{"formula": "InGaZnO4 in the amorphous state", "case": "O atom (bonded to 1 In, 2 Ga and 1 Zn; 3.55 Å from the defect) at interstitial H (charge -1; as H on metal; nearest metals Zn at 1.7 Å, Ga at 1.8 Å, Zn at 2.7 Å, Ga at 2.9 Å and Zn at 3.0 Å)", "xc": "LAK on r2SCAN geometries", "remark": "such values missed their lab check; a learned potential made the glass; usually not the lowest form at this charge", "¹⁷O quadrupole coupling C_Q (eQV_zz/h) [MHz]": 1.02}